bare NiSi(010), in the setting Pnma, whose b is the shortest axis, surface Ni atom (bonded to 5 Si, and to Ta of the adsorbate; level with the adsorbate-free surface's top heavy atom) beside reacted Ta(NMe2)5 (split into C8H24N4Ta (on Ni and Si) and C2H6N (on Ni and Si)), coverage 0.44 per nm² by r²SCAN ΔSCF on r²SCAN+rVV10 geometries (remark: its lab check passed, but had no case like this; the thin slab distorts; the surface is metastable, as it has a lower form; other products may be lower) → ΔBE(Ni 2p3/2) vs. the substrate peak -0.38 eV, Ni 2p3/2 CLS in the initial-state approximation, relative to the substrate peak -0.30 eV, Ni 2p3/2 final-state shift vs. the substrate line -0.08 eV